Calculated properties

When bis(acetylacetonato)dioxomolybdenum adsorbed on a full inhibitor layer of bis(dimethylamino)dimethylsilane (bound by SiMe2(NMe2)2 → SiC6H17N2* + ½ H2; 2.0 per nm²), less one molecule per cell, on clean molybdenum (110) surface (1.54 nm² periodic slab, gas held at 10 Pa) is calculated with transition-state theory on r2SCAN+rVV10 (remark: not checked against measurements; with estimated vibrations), the common logarithm of the fraction of sites occupied by the intact molecule at equilibrium at 250 °C, disregarding reactions is 0.0.
We ran rev-vdW-DF2 on H loss from cyclo[CH(O)CH₂CH₂CHCHCH₂CH₂CH]* to the surface, giving cyclo[CCH₂CH₂CH(O)CHCH₂CH₂CH]* + H*, on Ru(0001) and found that its TS C···H distance (bond cleavage) is 1.53 Å, its ν_imag of the transition state (magnitude, slab frozen) is 775 cm^-1, its net QTAIM charge on the adsorbate in the transition state is -1.02 e and its ZPE(TS) − ZPE(reactant state) is -0.12 eV.
When tetragonal P42/nmc ZrO₂ containing 6.25 Al atoms per 100 cation sites and 1.56 compensating vacancies per 100 O sites (dopants successively filling adjacent cation sheets normal to the polar phase's [010] direction) (no external stress, supercell composition Zr₃₀Al₂O₆₃) is calculated with r2SCAN+rVV10 (remark: not checked against measurements), the tr(ε_∞)/3 is 5.02.
We ran transition-state theory on optB88-vdW//r2SCAN+rVV10 on the reaction O-H* + Ru(EtCp)2 → O-Ru(EtCp)* + EtCpH (Ru(EtCp)2 = bis(ethylcyclopentadienyl)ruthenium) at a full inhibitor layer of bis(dimethylamino)dimethylsilane (bound by SiMe2(NMe2)2 + H* → SiC4H12N* + C2H7N; 2.0 per nm²), less one molecule per cell, on β-Si3N4(0001) with 6.0 OH and 6.0 NH per nm² (1.50 nm² cell, gas at 10 Pa) (remark: not checked against measurements; from a constrained structure, not a true saddle; the slab has a lower form; with estimated vibrations) and found that its log10 of the net rate per site in s⁻¹ at 150 °C, ignoring competing reactions is -13.2, its log10 of the net rate per site in s⁻¹ at 250 °C, ignoring competing reactions is -8.4 and its log10 of the net rate per site in s⁻¹ at 350 °C, ignoring competing reactions is -6.3.
When dissociative electron ionisation of an isolated CoCl₂(PH₃) molecule into CoCl₂⁺, neutral PH₃ and 2 outgoing electrons is calculated with ωB97M-V//ωB97X-D3(BJ) (remark: not checked against measurements), the thermochemical threshold at 0 K is 11.45 eV.
When Mo on W's site in free-standing monolayer 2H-WSe2 is calculated with HSE06 hybrid DFT, the stable charge state at midgap Fermi level is 0.00 e and the exclusively stable charge state is 0.00 e.
When the ligand transfer F* + Sn(acac)2 → acac* + SnF(acac), which hands acac to a top Al atom (originally bonded to 5 F) on (11-20) facet of α-AlF₃ (in-plane supercell area: 1.39 nm2) is calculated with r2SCAN+rVV10 (remark: this method missed its lab check on barriers; a higher saddle may lie on the way; a lower path may exist; the saddle may be that of another motion), the intrinsic barrier from the adsorbed state is 1.17 eV, the saddle-point energy relative to the separated reactants is -1.41 eV and the reverse activation barrier relative to an intermediate is 1.19 eV.
We ran PBEsol on r2SCAN+rVV10 geometries on a free-standing (111) slab of cubic (Fm-3m) ZrO₂ with 5 cation layers (at -3% biaxial strain, bare, held to its symmetry) (remark: not checked against measurements) and found that its energy of the corresponding bulk at the same strain with respect to unstrained monoclinic (P21/c) bulk is 189.9 meV per cation.
When the Br_Si defect 5.0 Å beneath the Ni/Si-terminated (010) surface of NiSi (axis convention b < a < c) is calculated with r2SCAN+rVV10 on rescaled rev-vdW-DF2 geometries (remark: the same calculation in rev-vdW-DF2 missed its lab check on pure metals), the substitutional formation energy E_f (μ_Br from gaseous HBr minus 1/2 H₂, μ_Si from bulk solid Si) is 3.50 eV.
We ran ωB97M-V//r2SCAN+rVV10 on the reaction MoOCl4 → MoOCl3* + Cl* on bare amorphous HfO2 (1.19 nm² cell) (remark: not checked against measurements; one patch of a glass that a learned potential made; other bonds change too) and found that its reaction energy from the separated reactants to the adsorbed products is -3.77 eV.
We ran r2SCAN+rVV10 on bis(ethylcyclopentadienyl)ruthenium adsorbed on a full inhibitor layer of 1,3-dimethylimidazol-2-ylidene (bound by IMe → C5H7N2* + ½ H2; 3.4 per nm²), less one molecule per cell, on clean TiN(100) (1.78 nm² periodic slab model) (remark: not checked against measurements) and found that its molecular adsorption energy (negative if bound) is -0.98 eV.
When an isolated neutral He–Xe atom pair (lowest electronic state found, classical scattering, repulsive part of the potential, vs. center-of-mass energy) is calculated with scalar-relativistic PBE0 (remark: the same calculation in r2SCAN missed its lab check on noble gases' repulsion below 80 eV), the cross section for momentum transfer at an energy of 100 eV is 2.05 Å², the cross section for momentum transfer at an energy of 300 eV is 1.00 Å², the cross section for momentum transfer at an energy of 1000 eV is 0.388 Å² and the cross section for momentum transfer at an energy of 3000 eV is 0.144 Å².
When interstitial O in zinc-blende GaP in F-43m (neutral, 1e20 defects/cm³) is calculated with PBEsol (partly with r2SCAN force constants) + T-matrix and Boltzmann transport (remark: the same calculation in r2SCAN missed its lab check; rough, as an atom is too loosely held to be harmonic), the relative reduction in κ_ph (300 K) is 47 % and the thermal resistivity increment ΔW (300 K) is 9.2 m K/kW.
When a free-standing Hf₀.₅Zr₀.₅O₂ slab (parent phase: polar orthorhombic Pca21, orientation: (100), cation layers: 6) (polar axis c, Hf and Zr in alternate planes, 1×2 cell, bare, doped with 2 N for O and 1 O vacancy per 51 Å² cell, dopants in the middle layers) is calculated with PBEsol on r2SCAN+rVV10 geometries (remark: not checked against measurements; the doped film is only metastable), the E_sol (NH₃ in, H₂O out) is 2.924 eV per N.
When the polar o-phase of HfO₂ (space group Pca2_1) doped with Ta at 12.5% of cation sites and charge-balanced by vacancies on 3.12% of cation sites (zero pressure, one Hf₂₇Ta₄O₆₄ SQS) is calculated with r2SCAN+rVV10 (remark: not checked against measurements), the tr(ε_∞)/3 is 4.84.
When SiHCl3 adsorbed on dried amorphous SiO2, with strained, exposed Si and 1.4 free OH per nm² (coverage 0.69 per nm², reacted: split into SiCl3 (on O) and H (on Si), 1 Si-H bond opened) is calculated with rev-vdW-DF2//r2SCAN+rVV10 (remark: the same calculation in r2SCAN+rVV10 missed its lab check; one small patch, and a learned potential made the glass; the surface is metastable, as it has a lower form; other products may be lower), the energy change on reactive adsorption of the gas-phase molecule (negative if exothermic) is -1.60 eV.
We ran HSE06-D3(BJ)//r2SCAN+rVV10 on the reaction N-H* + MoO2Br2 → N-MoOBr2(OH)* on AlN(0001) with 0.75 ML NH₂ + 0.25 ML NH₃ on the surface Al atoms (1.00 nm² periodic slab model) (remark: r2SCAN+rVV10 missed its lab check on barriers; a lower path may exist; a proton moves first, over the path's highest saddle; includes a surface proton's move; other bonds change too; the polar slab has an unscreened field) and found that its transition-state energy relative to the adsorbed state is 0.19 eV.
When the aqueous conversion of [SrCl(OH)(H2O)5] (distorted pentagonal bipyramidal, singlet) to [SrCl(OH)(H2O)4] (octahedral, singlet) (liquid water as the balancing species) is calculated with r2SCAN-D4/SMD//B3LYP-D4 with no outer waters (remark: not checked against measurements), the standard Gibbs energy change at 25 °C is 5.1 kJ mol⁻¹.
We ran RPBE//rev-vdW-DF2 on SiCl(CH₃)₂(ads) → SiClCH₃(ads) + CH₃(ads) on W(110) (remark: further bonds break past the saddle) and found that its reaction barrier measured from the adsorbed reactant is 0.59 eV.
We ran RPBE + a Boltzmann size-effect model on D022 VNi3 in I4/mmm (averaged over orientations, single crystal with fully diffuse surfaces) (remark: not checked against measurements; its bulk resistivity comes from a calculation that missed its lab check) and found that its resistivity of a 5 nm wide square wire at 295 K is 40.6 μΩ cm, its resistivity of a 10 nm wide square wire at 295 K is 27.9 μΩ cm, its resistivity of a 20 nm wide square wire at 295 K is 21.6 μΩ cm and its resistivity of a 50 nm wide square wire at 295 K is 17.9 μΩ cm.
We ran scalar-relativistic r2SCAN on an isolated pair of neutral F and Xe atoms (lowest electronic state found, the interaction energy over the bare nuclei's repulsion) (remark: not checked against measurements) and found that its φ(r = 1.8 Å) is 0.000260, its φ(r = 2 Å) is -3.23e-05 and its φ(r = 2.2 Å) is -0.000151.
When the aqueous-phase hydrolysis of the In-As linkage by water in the In(OH)₂(H₂O)-AsH₂ cluster representing InAs (+3 explicit H2O, pure H2O, hydrolysis) is calculated with PBE0-D3(BJ)/SMD//B3LYP-D4 (remark: this method missed its lab check; the change with temperature is unreliable; the metal has fewer neighbors than in many solids, so may react far more easily than its film; the metal may hold too few waters; ωB97M-V's barriers on metals are below measured ones), the log10 of the Eyring rate constant per bond (s⁻¹) in pure water at 80 °C is -0.5 and the log10 of the Eyring rate constant per bond (s⁻¹) in pure water at 160 °C is 0.2.
We ran HSE06 hybrid DFT on polar orthorhombic (Pca21) ZrO2 with N on 3.12% of the anion sites and H on 3.12% of the anion sites (zero stress, Zr₃₂O₆₀N₂H₂ supercell, single domain, axis 1 ∥ long axis, axis 3 ∥ P (fluorite reference)) (remark: not checked against measurements) and found that its stiffness matrix element C11 is 358 GPa, its stiffness matrix element C22 is 398 GPa, its stiffness matrix element C33 is 403 GPa, its stiffness matrix element C23 is 134 GPa, its stiffness matrix element C13 is 105 GPa and its stiffness matrix element C12 is 136 GPa.
When a C atom (in C12H33HfN4; bonded to 3 H and C; C-C 1.51 Å) of reacted Hf(NEtMe)4 (turned into C12H33HfN4 (with H from the slab, on O)) on OH/H-terminated Si(100)-(2×1) (one of each per dimer, all OH on the same side of the dimer row) (coverage = 0.42/nm2) is calculated with r2SCAN ΔSCF on r2SCAN+rVV10 geometries (remark: not checked against measurements; other products may be lower), the shift in C 1s binding energy from that of C bonded to 3 H and another C in tetrakis(ethylmethylamino)hafnium vapour is -0.36 eV, the initial-state part of the C 1s shift (relative to C bonded to 3 H and C in gaseous Hf(NEtMe)4) is 0.78 eV and the final-state (screening) part of the C 1s shift (relative to C bonded to 3 H and C in gaseous Hf(NEtMe)4) is -1.14 eV.